DFT results

compound  symmetry  theory  transverse elastic wave velocity in the polycrystal [km/s]  θD from the mean sound velocity [K]
tetragonal Al3AsSb2  I-4m2  DFT (PBEsol)  2.784  307.8
tetragonal ordered Si0.5Ge0.5C  P-4m2  PET-OMAD-S (machine-learned potential)  5.814  855.2
Tl4InP3S3  Pmm2  DFT (PBEsol)  1.303  144.4
orthorhombic Cu2MgS2SiTe2  Fmm2  DFT (PBEsol)  2.248  267.0
tetragonal CoSrZn6  P4/mmm  DFT (PBEsol)  1.488  193.5
Li2AlInSeS3  P1  PET-OMat-S (machine-learned potential)  2.517  295.9
triclinic Mo10TaTi  P-1  PET-MAD-S 1.6 (machine-learned potential)  3.016  398.0
cubic Li8Po3Te  Pm-3m  PET-MAD-S 1.6 (machine-learned potential)  1.911  216.7
orthorhombic Co9CuPd2  Immm  MACE-MPA-0 (machine-learned potential)  3.102  451.2
Pt3Mg  Cmmm  HSE06 hybrid DFT  2.176  293.6
Sr2TaNbO7  Cm  DFT (PBEsol)  2.260  291.8
rhombohedral AlIn3O8Zn2  R-3m  SevenNet-0 (machine-learned potential)  3.037  438.0